ordered Hf₀.₅Zr₀.₅CoB₃ in C2/m, #12 was studied in r²SCAN, where its mean atomic volume equals 9.2 Å3/atom.
ZnPd2In in P4/mmm was studied in HSE06, where its E_f equals -0.69 eV atom⁻¹.
C₂₃H₁₁F₅O₂S₂ in P1̄, #2 (at 2 GPa) was studied in HSE06+D3(BJ) (remark: doubtful: the cell isn't fully relaxed), where its lowest optical phonon frequency at Γ (imaginary shown as negative) equals 42.15 cm^-1.
Within PBEsol, Hf₂Ag in Cmmm, #65 is found to have a ΘD (elastic) of 200.4 K.
CrPt₆Au in P4/mmm, #123 (spins alternating (100) planes) was studied in r²SCAN, where its density of states within about 0.4 eV of the Fermi energy equals 0.986 states/eV per atom and its largest single-site spin moment (m_max) equals 3.077 Bohr magnetons.
Hf₄B₂GeZn in P6̄m2, #187 (on the lattice of Hf4C2GeZn) was studied in PBEsol+SOC, where its density of states within about 0.2 eV of the Fermi energy equals 0.569 states/eV per atom.
Within rMS-RPBEl, MnIr₂Al₃ in P4/mmm, #123 (-3.6% biaxial strain in the (110) plane) is found to have a density of states within about 0.2 eV of the Fermi energy of 0.299 states/eV per atom, a degree of spin polarisation around EF of -65.47 % and a largest single-site spin moment (m_max) of 1.563 Bohr magnetons.
Within LDA, L12 Ni3Ge in Pm-3m is found to have a calculated band gap of 0.00 eV.